Simulation summary

HSE06 on r²SCAN geometries predicts that Ge (Fd-3m) with P on 0.781% of the Ge sites (3.4×10²⁰ cm⁻³) (periodic array of neutral dopants, at the undoped r2SCAN lattice, no spin-orbit coupling, conduction band edge taken at L) (remark: this method missed its lab check; the band edge that is followed isn't the host's outermost in this method) has a computed host band gap change from the same number of free electrons alone (jellium countercharge, no dopant atoms) of -0.015 eV.
r2SCAN meta-GGA gives As-doped 3C-SiC (F-43m) with 3.7% of the C sites substituted (1.8×10²¹ cm⁻³) (regularly spaced neutral dopants, constrained to the pristine r2SCAN cell, no SO coupling) (remark: the same calculation in HSE06 missed its lab check) a computed host band gap change from the same number of free electrons alone (jellium countercharge, no dopant atoms) of -0.016 eV, a m*e,opt of the undoped host at matched carrier density with jellium compensation of 0.380 m_e and a bare plasma frequency ωp of the dopant-free host with equally many electrons in jellium of 2.55 eV.
TASK on r²SCAN geometries gives InP (F-43m) with S on 1.56% of the P sites (3.1×10²⁰ cm⁻³) (periodic array of neutral dopants, at the undoped r2SCAN+rVV10 lattice, no spin-orbit coupling) (remark: the same calculation in HSE06 missed its lab check) a computed host band gap change from the same number of free electrons alone (jellium countercharge, no dopant atoms) of -0.012 eV.
TASK on r²SCAN geometries gives bromine-doped SnO₂ (space group P42/mnm) with 3.12% of the oxygen substituted (1.7×10²¹ dopant atoms/cm³) (periodic array of neutral dopants, at the undoped r2SCAN lattice, site symmetry m, no spin-orbit coupling) (remark: the same calculation in HSE06 missed its lab check; another form is close in energy, and other methods may prefer it) a computed host band gap change from the same number of free electrons alone (jellium countercharge, no dopant atoms) of -0.030 eV, a blue shift of the absorption edge of the undoped host at the same electron concentration in jellium of 1.717 eV, a m*e,opt of the undoped host at matched carrier density with jellium compensation of 0.456 m_e and a bare plasma frequency ωp of the dopant-free host with equally many electrons in jellium of 2.28 eV.
HSE06 on r²SCAN geometries gives GaN (P63mc) with Zn on 2.08% of the Ga sites (9.2×10²⁰ cm⁻³) (periodic array of neutral dopants, at the undoped r2SCAN lattice, no spin-orbit coupling) (remark: this method missed its lab check) a computed Eg(charged) − Eg(neutral) for the undoped host with as many holes in jellium of -0.029 eV, an absorption-edge upshift ΔE (undoped host + jellium, same hole concentration p) of 0.226 eV, an optical mass m_opt with the acceptors replaced by host atoms and jellium at the same hole count of 1.30 m_e and an unscreened free-carrier plasma energy of the dopant-free host under p-type jellium doping to the same carrier concentration of 0.985 eV.
LAK on r²SCAN geometries gives Ti-doped InGaZnO₄ (R3m, 11.1% of Ga sites substituted, 1.4×10²¹ cm⁻³) (layered Ga/Zn ordering, periodically repeated neutral impurities, r2SCAN lattice of the pure host crystal, spin-orbit coupling not included) (remark: the same calculation in HSE06 missed its lab check) a computed host band gap change from the same number of free electrons alone (jellium countercharge, no dopant atoms) of 0.017 eV, a blue shift of the absorption edge of the undoped host at the same electron concentration in jellium of 1.343 eV, a m*e,opt of the undoped host at matched carrier density with jellium compensation of 0.465 m_e and a bare plasma frequency ωp of the dopant-free host with equally many electrons in jellium of 2.01 eV.
r²SCAN on r²SCAN+rVV10 geometries gives 2H-MoSe₂ (P63/mmc) with a substitutional Ta_Mo density of 5.0×10²⁰ cm⁻³ (3.12% of the Mo sublattice) (layered bulk, neutral dopants in a periodic supercell, undoped r2SCAN+rVV10 lattice parameters, without SOC) (remark: the same calculation in HSE06 missed its lab check) a computed Eg(charged) − Eg(neutral) for the undoped host with as many holes in jellium of 0.007 eV.
r2SCAN meta-GGA predicts that InAs (F-43m) with Mg on 3.7% of the In sites (6.6×10²⁰ cm⁻³) (periodic array of neutral dopants, at the undoped r2SCAN+rVV10 lattice, no spin-orbit coupling) (remark: the same calculation in HSE06 missed its lab check) has a computed Eg(charged) − Eg(neutral) for the undoped host with as many holes in jellium of 0.012 eV, an absorption-edge upshift ΔE (undoped host + jellium, same hole concentration p) of 0.442 eV, an optical mass m_opt with the acceptors replaced by host atoms and jellium at the same hole count of 0.482 m_e and an unscreened free-carrier plasma energy of the dopant-free host under p-type jellium doping to the same carrier concentration of 1.37 eV.